First-principles data

A Cl-on-S substitution in zinc blende BeS (F-43m, No. 216) (at the defect's most favorable μ limit) was studied in r²SCAN with HSE06 band edges, where its formation energy with Fermi level at valence band top (charge +1) equals -1.45 eV, its formation energy with Fermi level at valence band top (charge 0) equals 2.54 eV and its formation energy with Fermi level at valence band top (charge -1) equals 6.67 eV. Within r²SCAN with HSE06 band edges, a N vacancy in Al$_2$(CN$_2$)$_3$ (R-3c, No. 167) (in equilibrium with the host's decomposition products) (remark: further charges may be stable) is found to have a formation energy with Fermi level at valence band top (charge +1) of -0.11 eV and a formation energy with Fermi level at valence band top (charge 0) of 3.08 eV.